Computed values

hybrid DFT (HSE06) gives Al vacancy close to the Al0.25Ga0.75N(0001)/Al2O3 interface (4.1 Å into the Al0.25Ga0.75N from interface 2, the N face, (000-1), of Al0.25Ga0.75N against Al2O3, at a site bonded to 4 N) (remark: one site in one model; shallow levels aren't counted; the defect moves or rebonds away from this site) an energetically favoured charge state with EF at the top of the Al0.25Ga0.75N valence band of 4 e and an equilibrium charge state with EF at the conduction band edge of Al0.25Ga0.75N of -3 e.